PBEsol run on Pt3Te2 (space group #155), +1.5% biaxial strain in the (11-20) plane, other dimensions held finished: density of states within about 0.2 eV of the Fermi level = 0.324 states/eV per atom, energy relative to the unstrained cell = 7.404 meV/atom, mean in-plane stress, positive in tension = 3.667 GPa
PBEsol run on ZnTe (zinc telluride) (space group #181) finished: lattice constant a = 4.266 Å, lattice constant c = 9.575 Å, density = 6.371 g/cm³, mean distance to the nearest neighbour = 2.664 Å; vs measured: ZnTe (sphalerite type, F-43m): density = 5.641 g/cm³ (298 K, X-ray diffraction)